First-principles data

Compound & Space group & Case & Functional & Remark & Surface energy (at mid-range chemical potentials) [J/m²] \\
\hline
WSi2 & I4/mmm & (112) surface, outer planes as cut: W/Si/Si/W at depths of 0.0/0.7/1.3/2.0 Å, axes: 3.2 × 3.2 × 7.9 Å & optB88-vdW//rev-vdW-DF2 & not checked against measurements & 3.21 \\